Simulation summary

crystal	space group	case	theory	nearest He–N separation [Å]	off-centre distance of helium from the closest ideal nitrogen site (vacated) [Å]
cubic WN (tungsten nitride)	Pm-3m	He hopping between interstitial positions, at the energy maximum along the 3D migration pathway, He 6-fold coordinated by N, host N pushed off regular sites	r2SCAN	2.14	1.75